Calculated properties

Within rev-vdW-DF2, the reaction SiCH3* → CH3* + Si* on Si-terminated NbSi2(10-12) precovered with 9.8 C per nm² (lateral cell area: 1.53 nm²) (remark: the layer has a lower arrangement that the search missed; the surface itself rearranges; counts from the reactant's rearranged layer; the top may be too high, as its layer is in a higher form than the reactant's; the search may have missed a lower arrangement of the layer; may include a further rebuilding of the surface; the layer is metastable) is found to have a C-Si distance in the transition state (breaking bond) of 2.25 Å, a magnitude of the transition state's imaginary frequency (rigid slab) of 279 cm-1, a net Bader charge on the adsorbate in the transition state of 0.10 e and a zero-point correction to the forward barrier of -0.06 eV.

Within rev-vdW-DF2, the reaction SiH3CH3* → CH3* + SiH3* on Ru/Si-terminated CsCl-type RuSi(110) precovered with 8.2 CH3 per nm² (lateral cell area: 0.97 nm²) (remark: the saddle has no imaginary mode on a rigid slab; the surface itself rearranges; the layer rearranges into a higher form than its reference, and a lower one may exist; the saddle is mainly another motion than the bond's breaking) is found to have a C-Si distance in the transition state (breaking bond) of 2.88 Å, a net Bader charge on the adsorbate in the transition state of -0.22 e and a zero-point correction to the forward barrier of -0.02 eV.